DFT results

Ti2Se3 [R-3c, No. 167] / HSEsol (remark: doubtful) / calculated bandgap energy: 0.5 eV
InGa4As3Sb2 [R3m, No. 160], lead dopant on a gallium site (PbGa) (next to 3 As and 1 Sb), 1 out of 12 / PBEsol (remark: doubtful: it relaxed to a cell whose proportions differ from the given one's by over 8%) / average DOS within approximately ±0.4 eV of the Fermi level: 0.106 states/eV per atom